Simulation summary

GeSeS3 [Pc] by r²SCAN+rVV10 → formation energy per atom -0.21 eV atom⁻¹
tetragonal Mn2Zn11Ba2As2Te6Se6 [P-4m2, tetragonal] by r²SCAN+rVV10 → formation energy per atom -0.81 eV atom⁻¹
monoclinic Zr3DyN2 [P2/m, monoclinic] by r²SCAN → formation energy per atom -1.32 eV atom⁻¹
Ti3AlP4 [P63/mmc] by r²SCAN+rVV10 → formation energy per atom -0.97 eV atom⁻¹